At the r2SCAN level, tetragonal La2Rh4GaP3 (space group P-4m2) shows a K_0 of 157 GPa.
According to r2SCAN, Y6Ru5Pt (space group Immm) has a K_0 of 120 GPa.